First-principles data

According to r²SCAN, neutral molybdenum on the niobium site (Mo_Nb) in NbVMo2 (space group Fm-3m) (32-atom supercell) has a DOS near EF (about ±0.4 eV) of 0.692 states/eV per atom.
According to HISS, MgSn4ZnO6 (space group Cm) has a conduction-band effective mass of 0.55 m_e.
According to HSE, Ge substituting for Al in MgSc2Ru4Al (space group P4/mmm) (1 in 4) has a substitution energy E_sub of -0.03 eV.
According to r²SCAN, lead on the arsenic site (PbAs) in La2AsTe (space group R-3m) (doped with 14.3% lead) has an a-axis lattice constant of 4.482 Å, a unit cell dimension c of 22.42 Å, a mean distance between the dopant and its 6 nearest neighbours of 3.192 Å and a ΔV_atom/V_atom of 1.726 %.
According to r2SCAN+D3(BJ)-ATM, La6InSn2 (space group P-62m) has a V/N of 33.4 A^3/atom.
At the r2SCAN+SOC level, the (001) surface of Ag8Sn (space group I4/mmm) (4.1 Å film) (remark: doubtful) shows a DOS near EF (about ±0.2 eV) of 0.336 states/eV per atom.
According to GGA-PBEsol, a neutral vacancy on the lanthanum sublattice (VLa) (next to 9 Te) in La4SbTe7 (space group P-4m2) (24-atom supercell, referenced to the pure elements) has an E_f of 5.58 eV.
According to GGA-PBEsol, the PdAgZn2(110) surface (space group P4/mmm) (6.0 Å thick film) has a ⟨dNN⟩ of 2.618 Å, a distance between the top and bottom atomic planes of the slab of 4.129 Å and a minimum interatomic distance of 2.559 Å.
According to BEEF-vdW, the (100) surface of Fe7Ir (space group I4/mmm) (10.1 Å film) (remark: doubtful: it includes the strain energy of another functional's geometry) has a surface formation energy of 2.38 J/m².
According to HSE, aluminum(III) oxide (space group P21/c) has a calculated minimum direct band gap of 6.234 eV. As measured, Al2O3 (sapphire, R-3c) has a band gap of 9.0 eV (300 K).
According to HISS+SOC, the TiRh2(100) surface (space group Cmmm) (7.6 Å thick film) (remark: doubtful: it includes the strain energy of another functional's geometry) has a surface formation energy of 2.64 J/m².
According to HSE12s, trigonal barium silicide has a DOS near EF (about ±0.4 eV) of 0.233 states/eV per atom.
According to HSE, the SrAs(11-20) surface (space group P-6m2) (9.6 Å thick film) has a calculated bandgap of 0.30 eV.
At the HSE level, the (100) surface of CaCo2SiP (space group I4mm) (7.6 Å film) shows a DOS near EF (about ±0.2 eV) of 0.380 states/eV per atom.
According to HSE, neutral interstitial rhodium (Rh_i) in La6RhSb2 (space group P31m) (27-atom supercell) has a DOS near EF (about ±0.4 eV) of 0.838 states/eV per atom.
At the HISS level, the Mg2Sn2GeO8(100) surface (space group C2/m) (10.0 Å thick film) shows an E_vac − E_VBM of 8.25 eV.
At the PET-OMAD-S (machine-learned potential) level, SrYPt2P2 (space group P-3m1) (remark: without LO-TO splitting) shows an ω_max(Γ) of 330 cm⁻¹.
At the GGA-PBEsol level, neutral interstitial oxygen (O_i) in SrCuO6I (space group P312) (27-atom supercell) (remark: doubtful: two programs disagree under PBEsol) shows a net spin magnetic moment per cell of 6 μ_B and a largest atomic spin magnetic moment of 0.915 μ_B.
According to SOGGA, Cu6AsPS4Se4 (space group Amm2) has a V/N of 18.6 A^3/atom.
At the HSE12s level, a neutral Cu vacancy in a sheet of Cu2SnCl6 (36-atom cell) shows a calculated largest gap near EF of 1.261 eV, a calculated electronic gap between occupied and empty levels of 0.804 eV, a net spin magnetic moment per cell of 1 μ_B and a largest atomic spin magnetic moment of 0.801 μ_B.
At the r2SCAN+D3(BJ)-ATM level, aluminum on the cadmium site (AlCd) (site 3 of 4) in Cd4Hg3Te7 (space group C2) (1/8 substitution) shows a substitution energy E_sub of 0.99 eV.
At the HSE level, boron on the aluminum site (BAl) (site 3 of 3) in InGa4Al3N8 (space group Cm) (1/9 substitution) (remark: doubtful: the cell isn't fully relaxed) shows a calculated largest gap near EF of 3.182 eV and a calculated electronic gap between occupied and empty levels of 3.182 eV.
According to GGA-PBEsol, Na4AgCl5 (space group R-3m) (remark: without LO-TO splitting) has an ω_max(Γ) of 247 cm⁻¹.
According to r2SCAN+rVV10, germanium on the aluminum site (GeAl) (site 3 of 4) in In3Al4P6As (space group Cm) (1/12 substitution) (remark: doubtful) has a substitution energy E_sub of 2.19 eV.